Ge(111) surface with each top-layer Ge bonded to one H, after 1.6 O/nm² are adsorbed, reaction O(g) → O(surface), lateral cell area of 1.25 nm² | rev-vdW-DF2//r2SCAN+rVV10 (remark: r2SCAN+rVV10 missed its lab check on metals) | mean differential reaction energy over the range from zero to this coverage -5.60 eV